{"formula": "amorphous InGaO_x (In/Ga = 1/5)", "case": "Ga atom (bonded to 6 O; 2.66 Å from the defect) at interstitial H (charge -1; as a hydroxyl; nearest metals Ga at 2.4 Å, Ga at 2.7 Å, In at 2.7 Å, Ga at 2.8 Å and In at 3.2 Å)", "xc": "r²SCAN", "remark": "such values missed their lab check; a learned potential made the glass; it may ionize in a larger cell; metals trap two of the electrons, and in HSE06 such forms are almost never as stable as charge +1", "⁷¹Ga QCC (C_Q) [MHz]": 30.4, "quadrupolar asymmetry": 0.26}